At the r²SCAN+rVV10 level, SrAl<sub>2</sub>F<sub>8</sub> [Cmmm] shows a magnetic moment of 0.00 μB per atom.
At the r²SCAN+rVV10 level, LaCo<sub>2</sub>As<sub>3</sub> [Cmcm] (remark: the magnetic order is undecided) shows a magnetic moment of 0.29 μB per atom.
According to DFT-r2SCAN, La<sub>4</sub>Zn<sub>5</sub>P [Cmcm] has a volume of 25.6 Å³ per atom.
According to r²SCAN+rVV10, ordered Ge<sub>0.4</sub>Si<sub>0.6</sub>Se [P2<sub>1</sub>] has a formation energy of -0.32 eV per atom.